Within DFT (r2SCAN), MgRh₂Si (space group Fm-3m, no. 225) is found to have a volume of 13.2 A^3/atom. Within DFT (LDA), BaCuAs (space group P63/mmc) is found to have a DOS within ~0.4 eV of E_F of 0.179 states/eV per atom.